CaMg$_{5}$Ga$_{2}$ in Immm by PET-OMAD-S (machine-learned potential) -> shear modulus (Hill average) 20.89 GPa, Young's modulus (Hill average) 53.16 GPa, Poisson's ratio (Hill average) 0.273, longitudinal speed of sound in a polycrystal 4.930 km/s, transverse speed of sound in a polycrystal 2.756 km/s, elastic Debye temperature 322.5 K
RbLiRhF$_{6}$ in P312 by AM05 -> shear modulus (Hill average) 8.90 GPa, Young's modulus (Hill average) 23.54 GPa, elastic constant C11 38.22 GPa, elastic constant C12 16.70 GPa, elastic constant C13 13.81 GPa, elastic constant C33 35.03 GPa
AuAlS$_{2}$ in P4$_{2}$/m by PET-MAD-S 1.6 (machine-learned potential) -> shear modulus (Hill average) 7.79 GPa, Young's modulus (Hill average) 19.51 GPa, elastic constant C11 15.58 GPa, elastic constant C12 4.27 GPa, elastic constant C13 8.56 GPa, elastic constant C33 73.35 GPa
BaCaSc$_{4}$O$_{8}$ in F$\bar{4}$3m by SevenNet-0 (machine-learned potential) -> shear modulus (Hill average) 32.02 GPa, Young's modulus (Hill average) 88.41 GPa, elastic constant C11 146.4 GPa, elastic constant C12 111.7 GPa, elastic constant C44 48.27 GPa, Poisson's ratio (Hill average) 0.381